compound	symmetry	system	functional	remark	result
In diffusion along the symmetrical [11̄0] tilt boundary (Σ = 3, (111) boundary plane) in face-centred cubic Cu	-	-	DFT-r2SCAN	this method missed its lab check	Q along [11̄0] (formation + migration) 1.67 eV; Q along [112̄] (formation + migration) 1.67 eV; activation energy in the easiest direction minus the bulk value -0.03 eV; activation energy in the easiest direction minus the bulk value, plus the segregation energy -0.02 eV
beta-Ga₂O₃	-	F–Li complex (F_O–Li_Ga), charge 0, spin 1/2, on the Ga site with 4 O at a mean 1.84 Å and the O site with 3 Ga at a mean 1.91 Å, about C1 symmetry, nucleus: O with 3 Ga at 1.85 to 1.99 Å, 2.54 Å from the atom with the most spin	DFT-HSE06	-	¹⁷O isotropic hyperfine coupling constant -28.9 MHz; ¹⁷O dipolar hyperfine coupling T (A∥ = a_iso + 2T) -20.6 MHz; CQ(¹⁷O) 3.68 MHz; quadrupolar asymmetry parameter ηQ 0.09; Voronoi spin population of the atom 0.116 electrons; PAW-sphere s spin population of the atom 0.004 electrons
zinc-blende ZnSe	F4̄3m	Pb substituting for Zn (Pb_Zn), μ_tot(q = +1) = 1 μB, μ_tot(q = 0) = 0 μB	DD-r²SCAN	such values missed their lab check	reorganisation energy λ for q = +1, starting at the q = 0 equilibrium geometry 0.30 eV; Huang–Rhys factor in charge state +1, starting from the geometry of charge state 0 14; effective phonon energy at charge +1, +1/0 configuration coordinate 20 meV; reorganisation energy λ for q = 0, starting at the q = +1 equilibrium geometry 0.34 eV; Huang–Rhys factor in charge state 0, starting from the geometry of charge state +1 16; effective phonon energy at charge 0, +1/0 configuration coordinate 20 meV
monolayer of WS2	-	one impact of a neutral 5 eV Cl atom, incident along the normal, aimed at a point 0.1 Å from the highest W atom, on a line that passes 1.77 Å from S at the top and 1.80 Å from S at the top, slab at 0 K, at the moment of the greatest force on the projectile	DFT-r2SCAN	not checked against measurements; one trajectory, not a mean	potential energy with respect to the substrate at rest and the projectile at infinite separation 3.57 eV
bixbyite Sc₂O₃	-	Co substituting for Sc (Co_Sc), site 8a, first coordination shell 6 × O, average site–O distance 2.12 Å	r²SCAN with HSE06 band edges	less sure for a partly filled d or f shell; the host's gap may be too narrow; this method missed its lab check	trap level Et − Ev (2+/1+) 0.62 eV; trap depth Ec − Et (2+/1+) 5.07 eV; trap level Et − Ev (1+/0) 1.56 eV; trap depth Ec − Et (1+/0) 4.13 eV; trap level Et − Ev (0/1-) 2.63 eV; trap depth Ec − Et (0/1-) 3.06 eV
wurtzite ZnO	-	Bi substituting for Zn (Bi_Zn), charge +2, spin 1/2, about C3v symmetry, nucleus: O with 3 Zn at 2.05 to 2.08 Å and 1 Bi at 2.10 Å, with the most spin, mean of 3 alike	r²SCAN on HSE06 geometries	-	CQ(¹⁷O) -4.05 MHz; Voronoi spin population of the atom 0.175 electrons
wurtzite AlN with O on 6.25% of the anion sites and compensating vacancies on 2.08% of the cation sites	-	(0001) film at +1% biaxial strain, Al47N45O3 cell, uniform polarization reversal through the layered hexagonal structure	HSE06 on r²SCAN+rVV10 geometries	not checked against measurements	ferroelectric switching barrier 329.1 meV per formula unit
clean m-ZrO₂(1̄11)	-	ligand transfer O* + BBr3 → O-BBr2* + Br*, which hands Br to a top Zr atom (originally bonded to 6 O), A = 1.33 nm² per surface cell	RPBE//r²SCAN+rVV10	not checked against measurements; a higher saddle may lie on the way; the ligand ends on another atom; the saddle covers only a later part of the step; the saddle covers only part of the step	activation barrier in the reverse direction 0.28 eV
W	Im3̄m	freestanding [110]-oriented nanowire, 1.04 nm in diameter,, periodic cell of 24 atoms, current parallel to the wire, at 300 K	DFT-r2SCAN	not checked against measurements; magnetic here, unlike the bulk, perhaps spuriously; another spin state competes; another spin state is nearly tied, and may conduct very differently	Sharvin conductance 5.85 G₀; area-normalized ballistic conductance 0.530 ×10¹⁵ S/m²; conductance per unit cross section relative to bulk in the ballistic limit 0.670; electrical conductivity normalized to the bulk value for the same constant relaxation time 0.270; G↑/(G↑ + G↓) in the ballistic limit (↑ = majority spin) 42 %
α-cristobalite SiO2(101) with 4.9 single silanols per nm²	-	reaction O-H* + AlMe2Cl → O-AlMe2* + HCl (first ligand exchange), 1.63 nm² cell	RPBE//r²SCAN+rVV10	r2SCAN+rVV10 missed its lab check on barriers	E_act from the largest minimum-to-saddle rise 0.78 eV; relative energy of the TS (separated reactants = 0) 0.27 eV; Ea,rev from an intermediate 0.57 eV; maximum rise in energy from any state to a later one on the full reaction and desorption profile 0.78 eV
substitutional Ga on the Si site near the interface of Si₃N₄ on the polar faces of GaN	-	Si₃N₄/GaN interface #1 (Ga-polar, (0001)), 4.0 Å on the amorphous Si₃N₄ side, bonded to 4 N	HISS	one site in one model; its rebonding leaves an atom further out short of a bond; involves a charge at which the stack's own anions bond to each other; the same calculation in HSE06 missed its lab check	(+1/-1) charge transition level above the VBM of GaN 1.36 eV
wurtzite-type Al₀.₈₆B₀.₁₄N(0001) capacitor with Nb-terminated NbN(111) electrodes at zero bias	-	8 cation planes thick, ordered alloy with zigzag chains of the rarer cation, rock-salt NbN strained to fit the film, single domain, at the interface that the polarization points toward	r²SCAN+rVV10	not checked against measurements; an electrode reconstructed; an interface reacted; the film reconstructed here	surface density of contacts between the film's Al and the electrode's Nb 17.9 per nm²; shortest Al(film)–Nb(electrode) distance 2.72 Å; interatomic distance averaged over Al(film)···Nb(electrode) contacts 2.94 Å; surface density of contacts between the film's B and the electrode's Nb 1.8 per nm²; shortest B(film)–Nb(electrode) distance 2.98 Å; interatomic distance averaged over B(film)···Nb(electrode) contacts 2.98 Å